crystal  system  method  remark  result
α-cristobalite SiO2(101) with 4.9 single Si-OH groups per nm²  reaction O-HfCl3* + MeNH2 → O-HfCl2(NHMe)* + HCl (co-reactant's ligand exchange; following O-H* + HfCl4 → O-HfCl3* + HCl; the grafted Hf is bonded to one O and one OH of the surface), 1.63 nm² surface cell  transition-state theory on r2SCAN+rVV10  this method missed its lab check on barriers; a lower path may exist; the products lie above the transition state; the saddle may be that of another motion  log10 of the rate of crossing the barrier in s⁻¹ (from the gas at 1 Torr, per free site, 300 °C) -2.8; log10 of the rate of crossing the barrier in s⁻¹ (from the gas at 1 Torr, per free site, 400 °C) -1.9; log10 of the rate constant of crossing the barrier in s⁻¹ (from the adsorbed state, 100 °C) -11.0; log10 of the rate constant of crossing the barrier in s⁻¹ (from the adsorbed state, 200 °C) -5.6; log10 of the rate constant of crossing the barrier in s⁻¹ (from the adsorbed state, 300 °C) -2.0; log10 of the rate constant of crossing the barrier in s⁻¹ (from the adsorbed state, 400 °C) 0.5
amorphous InGaZnO4  O atom (bonded to 2 In and 1 Zn; 3.76 Å from the defect) at an O vacancy (charge 0; the missing O was bonded to 3 In and 1 Zn; nearest metals In at 1.5 Å, In at 2.0 Å, In at 2.4 Å, Zn at 2.5 Å and Zn at 3.1 Å)  r²SCAN  not checked against measurements; a learned potential made the glass; with the core hole its sign may differ  initial-state O 1s binding-energy shift (relative to its element's mean in the defect-free film) -0.62 eV; initial-state O 1s binding-energy shift (relative to the same atom without the defect) 0.00 eV
interstitial O at the 180° domain wall on (010) in polar orthorhombic (Pca21) HfO2  tetragonal order retained and polar layers in registry across the DW, defect charge -2, site (0, 0, 0.5) of the nonpolar reference cell, 1 defect/53 Å² of DW  r2SCAN+rVV10  not checked against measurements; the defect partly reverses its neighbours; the defect changes its form as the wall passes; a layer can be half reversed, so the wall's places are only nominal; the extra O can hold its layer partly reversed; the wall slides freely from some places; uncorrected for its images' field, which can attract the wall  binding energy to the wall (positive if they attract) 0.073 eV
RuOCp adsorbed on Ru(0001)  -  optB88-vdW//rev-vdW-DF2  the same calculation in rev-vdW-DF2 missed its lab check  formation energy (against Ru(s), CH4(g), H2O(g) and H2(g)) 4.87 eV
Si(100)-(2×1), with one Cl on each dimer atom  surface Cl atom (bonded to Al of the adsorbate; 2.5 Å above the adsorbate-free surface's top heavy atom) beside reacted AlMe2(OiPr) (split into C4H10AlClO (with Cl from the slab, with no bond to the surface) and CH3 (on Si)), coverage 0.85 per nm²  PBEsol ΔSCF on r2SCAN+rVV10 geometries  its lab check passed, but had no case like this; other products may be lower  core-level Cl 2p3/2 binding energy (from the vacuum level of the adsorbate-free surface, calibrated to one measured line) 204.33 eV